Calculated properties

We ran r2SCAN+rVV10 with HSE06 band edges on F-43m GaSb(110) on R-3m RbNdS2(10-14) (remark: 4f levels left out) and found that its valence offset (film less substrate) is 1.81 eV and its conduction offset (film less substrate) is -0.66 eV.